Simulation summary

ωB97X-D3(BJ) predicts that gaseous (SiCl3)2O⁻ (doublet, anion of: hexachlorodisiloxane) has a min. signed Hirshfeld charge on one Cl atom of -0.31 e, a most positive chlorine Hirshfeld atomic charge of -0.13 e, a min. signed Hirshfeld charge on one Si atom of 0.23 e, a most positive silicon Hirshfeld atomic charge of 0.40 e, a Hirshfeld charge of the oxygen atom of -0.38 e and a lowest Hirshfeld atomic spin density among the Cl atoms of 0.00.